Computed values

Task: estimate the DFT-PBEsol result for Hf6Nb2VIn3 (space group Cmmm).
Answer: formation energy -0.1 eV per atom

Q: What does DFT (LDA) give for Ca4Po3Te (space group Pm-3m)?
A: The conduction-band effective mass is 0.29 mₑ.